DFT results

Crystal  Symmetry  Theory  B0 [GPa]
La3Mg4In4  Immm, #71  DFT-r2SCAN  50